Computed values

Formula	Symmetry	Functional	Result
SrCaAg2	Pmma	r2SCAN	Sr 4d PDOS at EF (states/eV/Sr atom) 0.83; Ca 3d PDOS at EF (states/eV/Ca atom) 0.52; Ag 4d PDOS at EF (states/eV/Ag atom) 0.029
AuSe2Sn	R-3m	r2SCAN	Au 5d PDOS at EF (states/eV/Au atom) 0.096; Sn 5s PDOS at EF (states/eV/Sn atom) 0.15; Sn 5p PDOS at EF (states/eV/Sn atom) 0.094; Se 4p PDOS at EF (states/eV/Se atom) 0.20
Br4K3Ra	P63/mmc	r2SCAN+rVV10	Ra 6d PDOS at EF (states/eV/Ra atom) 0.33; Br 4p PDOS at EF (states/eV/Br atom) 0.006
Al3BaCo2	Cmcm	r2SCAN	Ba 5d PDOS at EF (states/eV/Ba atom) 0.59; Co 3d PDOS at EF (states/eV/Co atom) 0.79; Al 3p PDOS at EF (states/eV/Al atom) 0.32
GdNiO3	R-3c	r2SCAN+U	Gd 5d PDOS at EF (states/eV/Gd atom) 0.011; Gd 4f PDOS at EF (states/eV/Gd atom) 0.003; Ni 3d PDOS at EF (states/eV/Ni atom) 0.17; O 2p PDOS at EF (states/eV/O atom) 0.12
Ta2RhAu	P4/mmm	r2SCAN	Ta 5d PDOS at EF (states/eV/Ta atom) 1.08; Rh 4d PDOS at EF (states/eV/Rh atom) 0.47; Au 5d PDOS at EF (states/eV/Au atom) 0.16
IrPd4Ti5	P4/mmm	r2SCAN	Ti 3d PDOS at EF (states/eV/Ti atom) 1.20; Ir 5d PDOS at EF (states/eV/Ir atom) 0.27; Pd 4d PDOS at EF (states/eV/Pd atom) 0.25
BaS3Ta	Pm-3m	r2SCAN	Ba 5d PDOS at EF (states/eV/Ba atom) 0.062; Ta 5d PDOS at EF (states/eV/Ta atom) 0.85; S 3p PDOS at EF (states/eV/S atom) 0.088
AlW2	P-3m1	r2SCAN	W 5d PDOS at EF (states/eV/W atom) 0.60; Al 3p PDOS at EF (states/eV/Al atom) 0.15
Bi6Ca4Rh7	Im-3m	r2SCAN	Ca 3d PDOS at EF (states/eV/Ca atom) 0.16; Rh 4d PDOS at EF (states/eV/Rh atom) 0.47; Bi 6s PDOS at EF (states/eV/Bi atom) 0.041; Bi 6p PDOS at EF (states/eV/Bi atom) 0.26
Ga3La3Ni	C2/m	r2SCAN	La 5d PDOS at EF (states/eV/La atom) 0.81; La 4f PDOS at EF (states/eV/La atom) 0.087; Ni 3d PDOS at EF (states/eV/Ni atom) 0.52; Ga 4s PDOS at EF (states/eV/Ga atom) 0.029; Ga 4p PDOS at EF (states/eV/Ga atom) 0.58
Ba2PdSi3Zn4	P-4m2	r2SCAN	Ba 5d PDOS at EF (states/eV/Ba atom) 0.26; Pd 4d PDOS at EF (states/eV/Pd atom) 0.17; Zn 3d PDOS at EF (states/eV/Zn atom) 0.012; Si 3p PDOS at EF (states/eV/Si atom) 0.38
Cu3La2Zn2	Cmcm	r2SCAN	La 5d PDOS at EF (states/eV/La atom) 1.20; La 4f PDOS at EF (states/eV/La atom) 0.12; Cu 3d PDOS at EF (states/eV/Cu atom) 0.083; Zn 3d PDOS at EF (states/eV/Zn atom) 0.009
GaIrPdSnSr	P4/nmm	r2SCAN	Sr 4d PDOS at EF (states/eV/Sr atom) 0.35; Ir 5d PDOS at EF (states/eV/Ir atom) 0.36; Pd 4d PDOS at EF (states/eV/Pd atom) 0.29; Ga 4s PDOS at EF (states/eV/Ga atom) 0.066; Ga 4p PDOS at EF (states/eV/Ga atom) 0.37; Sn 5s PDOS at EF (states/eV/Sn atom) 0.065
Er2Rh3Ge5	C2/c	r2SCAN	Er 5d PDOS at EF (states/eV/Er atom) 0.43; Rh 4d PDOS at EF (states/eV/Rh atom) 0.63; Ge 4s PDOS at EF (states/eV/Ge atom) 0.043; Ge 4p PDOS at EF (states/eV/Ge atom) 0.24
CGe3Tb5	P63/mcm	r2SCAN	Tb 5d PDOS at EF (states/eV/Tb atom) 0.73; Ge 4s PDOS at EF (states/eV/Ge atom) 0.007; Ge 4p PDOS at EF (states/eV/Ge atom) 0.71; C 2p PDOS at EF (states/eV/C atom) 0.82
PbAm2O2	I4/mmm	r2SCAN	Pb 6s PDOS at EF (states/eV/Pb atom) 0.064; Pb 6p PDOS at EF (states/eV/Pb atom) 0.62; Am 6d PDOS at EF (states/eV/Am atom) 0.19; Am 5f PDOS at EF (states/eV/Am atom) 1.22; O 2p PDOS at EF (states/eV/O atom) 0.12
Mg3Pt12Bi	P4/mmm	r2SCAN	Pt 5d PDOS at EF (states/eV/Pt atom) 0.81; Bi 6s PDOS at EF (states/eV/Bi atom) 0.015; Bi 6p PDOS at EF (states/eV/Bi atom) 0.15
Al8Ir2Pd	Immm	r2SCAN	Ir 5d PDOS at EF (states/eV/Ir atom) 0.20; Pd 4d PDOS at EF (states/eV/Pd atom) 0.16; Al 3p PDOS at EF (states/eV/Al atom) 0.17
GeIrSc2	P21/m	r2SCAN	Sc 3d PDOS at EF (states/eV/Sc atom) 0.45; Ir 5d PDOS at EF (states/eV/Ir atom) 0.29; Ge 4s PDOS at EF (states/eV/Ge atom) 0.027; Ge 4p PDOS at EF (states/eV/Ge atom) 0.48
Ba2O5Sb	Pnma	r2SCAN	Ba 5d PDOS at EF (states/eV/Ba atom) 0.053; Sb 5s PDOS at EF (states/eV/Sb atom) 0.001; Sb 5p PDOS at EF (states/eV/Sb atom) 0.006; O 2p PDOS at EF (states/eV/O atom) 0.71
Sr3Ag2In4	C2/m	r2SCAN	Sr 4d PDOS at EF (states/eV/Sr atom) 0.42; Ag 4d PDOS at EF (states/eV/Ag atom) 0.043; In 5s PDOS at EF (states/eV/In atom) 0.025; In 5p PDOS at EF (states/eV/In atom) 0.58
La3Zn22	I41/amd	r2SCAN	La 5d PDOS at EF (states/eV/La atom) 0.78; La 4f PDOS at EF (states/eV/La atom) 0.10; Zn 3d PDOS at EF (states/eV/Zn atom) 0.006
Mg2Pt3Zr	P-3m1	r2SCAN	Zr 4d PDOS at EF (states/eV/Zr atom) 0.85; Pt 5d PDOS at EF (states/eV/Pt atom) 0.30
Na3PuTi2Te6	C2/m	r2SCAN+rVV10	Pu 6d PDOS at EF (states/eV/Pu atom) 0.016; Pu 5f PDOS at EF (states/eV/Pu atom) 0.29; Ti 3d PDOS at EF (states/eV/Ti atom) 0.11; Te 5s PDOS at EF (states/eV/Te atom) 0.00; Te 5p PDOS at EF (states/eV/Te atom) 0.015
WFe2Pt	I-4m2	r2SCAN	W 5d PDOS at EF (states/eV/W atom) 0.75; Fe 3d PDOS at EF (states/eV/Fe atom) 0.58; Pt 5d PDOS at EF (states/eV/Pt atom) 0.17
Ca6Mg3In	P21/m	r2SCAN	Ca 3d PDOS at EF (states/eV/Ca atom) 0.66; In 5s PDOS at EF (states/eV/In atom) 0.014; In 5p PDOS at EF (states/eV/In atom) 0.69
InSc2Si	Amm2	r2SCAN	Sc 3d PDOS at EF (states/eV/Sc atom) 1.00; In 5s PDOS at EF (states/eV/In atom) 0.011; In 5p PDOS at EF (states/eV/In atom) 0.31; Si 3p PDOS at EF (states/eV/Si atom) 0.17
Au4Mg5Rh	P4/mmm	r2SCAN	Rh 4d PDOS at EF (states/eV/Rh atom) 0.45; Au 5d PDOS at EF (states/eV/Au atom) 0.047
NiPPt	P21/m	r2SCAN	Ni 3d PDOS at EF (states/eV/Ni atom) 0.45; Pt 5d PDOS at EF (states/eV/Pt atom) 0.31; P 3p PDOS at EF (states/eV/P atom) 0.28
ordered YAs0.8P0.2	I4/m	r2SCAN	Y 4d PDOS at EF (states/eV/Y atom) 0.078; As 4s PDOS at EF (states/eV/As atom) 0.00; As 4p PDOS at EF (states/eV/As atom) 0.071; P 3p PDOS at EF (states/eV/P atom) 0.060
BaGaGe	P-6m2	r2SCAN	Ba 5d PDOS at EF (states/eV/Ba atom) 0.65; Ga 4s PDOS at EF (states/eV/Ga atom) 0.042; Ga 4p PDOS at EF (states/eV/Ga atom) 0.30; Ge 4s PDOS at EF (states/eV/Ge atom) 0.033; Ge 4p PDOS at EF (states/eV/Ge atom) 0.19